cubic gold monoselenide in Fm-3m | GGA-PBE | DOS near EF (about ±0.2 eV): 0.469 states/eV per atom
tetragonal ReWO6 in P4/mmm, +3% uniaxial strain along [001] | GGA-PBEsol | DOS near EF (about ±0.2 eV): 0.173 states/eV per atom | strain energy Es: 21.49 meV per atom | σ_uniaxial (tensile > 0): 16.63 GPa
orthorhombic Ta3ZrSi4 in Pmm2 | SCAN | DOS near EF (about ±0.2 eV): 0.420 states/eV per atom
cubic ZnPd2Li in Fm-3m, on the lattice of LiPd2Sn | GGA-PBE | DOS near EF (about ±0.2 eV): 0.202 states/eV per atom | mean Fermi velocity ⟨vF⟩: 9.512 10⁵ m/s | polarization-averaged intraband plasma energy: 5.708 eV | bulk resistivity × MFP, directional mean: 15.31 10⁻¹⁶ Ω m²
orthorhombic ordered In0.5Ga0.5As0.25Sb0.75 in Imm2, at 0.5 GPa | TPSS | DOS near EF (about ±0.2 eV): 0.475 states/eV per atom
cubic MnCo in Pm-3m | WC | DOS near EF (about ±0.2 eV): 0.890 states/eV per atom | electron spin polarization in an energy window around EF: 82.19 % | maximum local spin moment: 2.772 Bohr magnetons
cubic MoNa3I6 in Fm-3m, at 15 GPa | GGA-PBEsol | DOS near EF (about ±0.2 eV): 0.600 states/eV per atom
cubic perovskite strontium molybdenum trioxide | r²SCAN | DOS near EF (about ±0.2 eV): 0.372 states/eV per atom
monoclinic ordered Hf0.5Zr0.25Ti0.25Si in Pm, +0.75% shear strain between [010] and [001] | r²SCAN | DOS near EF (about ±0.2 eV): 0.235 states/eV per atom
A15 V3Ga in Pm-3n | LDA | DOS near EF (about ±0.2 eV): 1.939 states/eV per atom | maximum local spin moment: 0.000 Bohr magnetons
orthorhombic Ta2TiSi6 in C222, -0.8% uniaxial strain along [100] | PW91 | DOS near EF (about ±0.2 eV): 0.237 states/eV per atom
HfNbTa2Si2 in Amm2, at 6 GPa | LDA | DOS near EF (about ±0.2 eV): 0.653 states/eV per atom
AlB2-type yttrium diboride in P6/mmm | TPSS | DOS near EF (about ±0.2 eV): 0.325 states/eV per atom | mean Fermi velocity ⟨vF⟩: 6.115 10⁵ m/s
rhombohedral Fe2NF in R-3m | LAK | DOS near EF (about ±0.2 eV): 0.567 states/eV per atom | mean Fermi velocity ⟨vF⟩: 2.956 10⁵ m/s | electron spin polarization in an energy window around EF: -44.01 % | maximum local spin moment: 3.228 Bohr magnetons
rhombohedral IrTiO3 in R3c | GGA-PBE | DOS near EF (about ±0.2 eV): 0.631 states/eV per atom | electron spin polarization in an energy window around EF: 68.16 % | maximum local spin moment: 0.516 Bohr magnetons
tetragonal NiFeMn2 in P4/mmm | GGA-PBE | DOS near EF (about ±0.2 eV): 0.943 states/eV per atom | mean Fermi velocity ⟨vF⟩: 2.360 10⁵ m/s | electron spin polarization in an energy window around EF: 32.17 % | maximum local spin moment: 2.763 Bohr magnetons
ScBSb2 in Pmma | r²SCAN+rVV10 | DOS near EF (about ±0.2 eV): 0.743 states/eV per atom
orthorhombic TiVSi2 in Cmmm | LDA (VWN) | DOS near EF (about ±0.2 eV): 0.658 states/eV per atom
monoclinic Ni3CoGeSi3 in Pm | WC | DOS near EF (about ±0.2 eV): 0.295 states/eV per atom
tetragonal europium(II) titanate, +2.4% biaxial strain in the (001) plane | r²SCAN (remark: doubtful) | DOS near EF (about ±0.2 eV): 0.553 states/eV per atom | electron spin polarization in an energy window around EF: 74.81 %
monoclinic CoPtMn2 in C2/m, at 7.5 GPa | r²SCAN | DOS near EF (about ±0.2 eV): 1.366 states/eV per atom | mean Fermi velocity ⟨vF⟩: 2.805 10⁵ m/s
B4N3Sb in Pmm2 | LDA | DOS near EF (about ±0.2 eV): 0.267 states/eV per atom
orthorhombic ordered Sn0.5Ge0.5 in Pmna, +1% biaxial strain in the (001) plane | LDA | DOS near EF (about ±0.2 eV): 0.113 states/eV per atom
tetragonal In3PSb2 in I4/mmm | revPBE | DOS near EF (about ±0.2 eV): 0.586 states/eV per atom